Within DFT (PBEsol), CGe7 (Pmm2) is found to have a calculated band gap of 0.00 eV.